We ran DFT (r2SCAN) on zinc monoxide in R3m, #160 (T = 300 K) and found that its phononic part of the thermal conductivity is 39 W/(m K), its isotopically pure lattice thermal conductivity is 43 W/(m K), its lattice thermal conductivity at a grain size of 100 nm is 19 W/(m K), its thermal diffusivity due to phonons is 14 mm²/s, its constant-volume volumetric heat capacity ρc_v is 2.81 MJ/(m³ K) and its mode-heat-capacity-weighted average anharmonic linewidth as a percentage of frequency is 0.74. In the lab, ZnO (P63mc) shows a thermal conductivity of 60 W/(m K) (ceramic, 298 K, 0.5% porosity).